DFT results

As substituting for Cu in NiAs-type SnCu in P63/mmc (12.5% As) was studied in r²SCAN, where its average DOS within approximately ±0.4 eV of the Fermi level equals 0.358 states/eV per atom. KCr5Se8 in C2/m was studied in r²SCAN, where its largest local spin magnetic moment μ_spin equals 3.069 μ_B. Within r²SCAN, the Ca6SeTe5 (0 1 0) surface in C2/m (19.8-Å-thick slab) is found to have a calculated band-gap energy of 1.70 eV. A neutral Ge antisite on the Cr site in CrV6Ge in Pm-3 (32-atom supercell, elemental reference states) was studied in r²SCAN, where its formation enthalpy equals -1.99 eV. Ba2SO5 in C2 was studied in MACE-MPA-0 (machine-learned potential) (remark: doubtful: the cell is unstable against strain in DFT), where its bulk modulus equals 52 GPa. KTl2Br3 in Immm was studied in GGA-PBEsol, where its bulk modulus equals 19 GPa. the HfLaSbO6 (11-20) surface in P312 (10.8-Å-thick slab) was studied in TM, where its E_vac − E_CBM equals 3.77 eV. the GaAu3Mg4 (1 1 0) surface in P4/mmm (4.6-Å-thick slab) was studied in r2SCAN+SOC, where its average DOS within approximately ±0.2 eV of the Fermi level equals 0.350 states/eV per atom.